Calculated properties

Calculations on CdTe (#216) (one-dimensional strain normal to (110), laterally clamped) with r2SCAN (remark: past the first instability in r2SCAN) yield a normal stress σ along the in-plane [001] direction at the highest point of the stress-strain curve (σ > 0 in tension) of 3.52 GPa, an in-plane normal stress perpendicular to [001] at maximum stress (tension positive) of 1.97 GPa, a d<sub>min</sub>(Cd–Te) at peak stress (neighbor pairs of the unstrained lattice) of 2.87 Å and a longest Cd-Te distance at maximum stress among pairs that are neighbours in the undeformed lattice of 3.22 Å.

With r2SCAN, we obtain for InAs (F-43m) (in uniaxial strain normal to (100), lateral lattice held) a normal stress σ along the in-plane [010] direction at the highest point of the stress-strain curve (σ > 0 in tension) of 4.21 GPa, an in-plane normal stress perpendicular to [010] at maximum stress (tension positive) of 4.21 GPa, a d<sub>min</sub>(In–As) at peak stress (neighbor pairs of the unstrained lattice) of 3 Å and a longest In-As distance at maximum stress among pairs that are neighbours in the undeformed lattice of 3.00 Å.

With r2SCAN, we obtain for CoAl (#221) (biaxial tension, ε<sub>xx</sub> = ε<sub>yy</sub>, σ<sub>zz</sub> = 0, z ⊥ (100)) (remark: run without spin, though a magnetic state lies lower at the highest stress; past the first instability in r2SCAN) a normal stress σ along the in-plane [010] direction at the highest point of the stress-strain curve (σ > 0 in tension) of 35.8 GPa, an in-plane normal stress perpendicular to [010] at maximum stress (tension positive) of 35.8 GPa, a minimum Co–Co distance at maximum stress among atoms that are neighbors in the unstrained crystal of 2.59 Å, a length of the longest original Co–Co bond at the stress maximum of 3.38 Å, a minimum Al–Al distance at maximum stress among atoms that are neighbors in the unstrained crystal of 2.59 Å and a length of the longest original Al–Al bond at the stress maximum of 3.38 Å.

Calculations on ZrN (#225) (biaxial tension, ε<sub>xx</sub> = ε<sub>yy</sub>, σ<sub>zz</sub> = 0, z ⊥ (100)) with r2SCAN (remark: past the first instability in r2SCAN) yield a normal stress σ along the in-plane [010] direction at the highest point of the stress-strain curve (σ > 0 in tension) of 35.0 GPa, an in-plane normal stress perpendicular to [010] at maximum stress (tension positive) of 35.0 GPa, a d<sub>min</sub>(Zr–N) at peak stress (neighbor pairs of the unstrained lattice) of 2.18 Å and a longest Zr-N distance at maximum stress among pairs that are neighbours in the undeformed lattice of 2.61 Å.